gaseous InBr3 was studied in ωB97M-V//r²SCAN+rVV10 (remark: only r2SCAN+rVV10 has a lab check's verdict), where its ΔE_dim per dimer, negative when the dimer is bound equals -1.19 eV.